| Compound | Space group | System | Theory | E_strain [meV per atom] | Average in-plane stress (tensile positive) [GPa] |
|---|---|---|---|---|---|
| KTaO3 | Pm-3m | -2.4% biaxial strain in the (001) plane | SCAN | 24.81 | -14.65 |